First-principles data

compound	symmetry	system	method	remark	result
Ti2Nb8Ge3Si3	P1	neutral H in an interstitial position, pure-element reservoirs, 32-atom supercell	GGA-PBEsol	-	formation energy -0.42 eV
indium phosphate	I-4	-	GGA-PBEsol	-	shear modulus (Hill average) 8.71 GPa; Young's modulus (Hill average) 22.37 GPa; elastic constant C11 34.92 GPa; elastic constant C12 0.47 GPa; elastic constant C13 15.20 GPa
La6SbBi5	C2/m	(010)-oriented surface, film 20.8 angstroms in thickness	rev-vdW-DF2	-	density of states within about 0.2 eV of the Fermi level 0.276 states/eV per atom
wolframite-type MgWO4	P2/c	(001) surface, 7.4 Å film	LAK	-	electron affinity 3.97 eV
Sc3Au2Ga4	C2/m	(001) surface, 14.6 Å film	HSE	-	calculated band gap 0.00 eV
Ti6WIr5	Cmmm	-	r²SCAN	-	density of states within about 0.4 eV of the Fermi level 0.820 states/eV per atom
Cs2CaI4	I4/mmm	(100)-oriented surface, film 9.1 angstroms in thickness	HSE	-	calculated band gap 4.34 eV
InSn11O6F6Br6	P1	-	HSE	-	calculated gap between filled and empty levels 1.139 eV; largest spin moment on one atom 0.447 μB
Hf2MnRh	Fm-3m	(110)-oriented surface, film 4.5 angstroms in thickness	GGA-PBEsol	-	work function 4.10 eV
Mg2ZrTi	P4mm	(110)-oriented surface, film 4.2 angstroms in thickness	SCAN+rVV10	-	work function 3.52 eV
Rb2PuCl6	P-3m1	(10-10) surface, 12.5 Å film	HLE16	-	largest spin moment on one atom 5.024 μB
Ca2Ni	Cmcm	(001)-oriented surface, film 4.0 angstroms in thickness	DFT-LDA	doubtful: it includes the strain energy of another functional's geometry	surface energy 0.78 J/m²